Zn2MnO4 (space group #95), T = 300 K
functional: r2SCAN+U
phonon frequency below which 50% of the heat is carried for a grain size of 100 nm: 73 cm-1
phonon frequency below which 90% of the heat is carried for a grain size of 100 nm: 176 cm-1